Mg2AlTaN4 (space group Pmn21)
functional: r²SCAN, for one domain at 0 K
magnitude of the longitudinal piezoelectric coefficient d33 along c: 15.3 pC/N

MgAl2HfN4 (magnesium aluminum hafnium nitride) (space group No. 7)
functional: r²SCAN, for one domain at 0 K
magnitude of the longitudinal piezoelectric coefficient d33 along c: 16.3 pC/N

dibarium titanate (space group No. 42)
functional: r²SCAN, for one domain at 0 K
magnitude of the longitudinal piezoelectric coefficient d33 along c: 27.9 pC/N

Li2MgTiO4 (space group Pc)
functional: r²SCAN, for one domain at 0 K
magnitude of the longitudinal piezoelectric coefficient d33 along c: 32.7 pC/N

NaBaMgGaSe4 (space group No. 82)
functional: r²SCAN, for one domain at 0 K
magnitude of the longitudinal piezoelectric coefficient d33 along c: 0.0 pC/N

rubidium niobate (space group No. 99)
functional: r²SCAN, for one domain at 0 K
magnitude of the longitudinal piezoelectric coefficient d33 along c: 33.6 pC/N

gadolinium ferrite (space group No. 161)
functional: r²SCAN+U, for one domain at 0 K
magnitude of the longitudinal piezoelectric coefficient d33 along c: 30.2 pC/N

InAlS3 (space group P61)
functional: r²SCAN, for one domain at 0 K
magnitude of the longitudinal piezoelectric coefficient d33 along c: 2.9 pC/N

ScGaAlN3 (space group Cc)
functional: r²SCAN, for one domain at 0 K
magnitude of the longitudinal piezoelectric coefficient d33 along c: 14.3 pC/N

strontium pyroniobate (space group No. 46)
functional: r²SCAN, for one domain at 0 K
magnitude of the longitudinal piezoelectric coefficient d33 along c: 13.6 pC/N

NaLi2PO4 (space group No. 31)
functional: r²SCAN, for one domain at 0 K
magnitude of the longitudinal piezoelectric coefficient d33 along c: 7.2 pC/N

NaMg2AlSe4 (space group Pmn21)
functional: r²SCAN, for one domain at 0 K
magnitude of the longitudinal piezoelectric coefficient d33 along c: 13.4 pC/N

Na2CaMg3Al2S8 (space group No. 1)
functional: r²SCAN, for one domain at 0 K
magnitude of the longitudinal piezoelectric coefficient d33 along c: 33.6 pC/N

Al4Si3N8 (space group No. 156)
functional: r²SCAN, for one domain at 0 K
magnitude of the longitudinal piezoelectric coefficient d33 along c: 3.4 pC/N